DFT results

bare Mo(110), reaction C8H17S* + H2 → OctSH + H* at a full inhibitor layer of 1-octanethiol (bound by OctSH → C8H17S* + ½ H2; 5.9 per nm²), 1.54 nm² cell, gas at 10 Pa by transition-state theory on r2SCAN+rVV10 (remark: this method missed its lab check on layers' densities and losses; a higher saddle may lie on the way) → log10(k_−1/s⁻¹) for the reverse step at 250 °C 9.5, log10 of the reactive uptake coefficient at 250 °C -21.9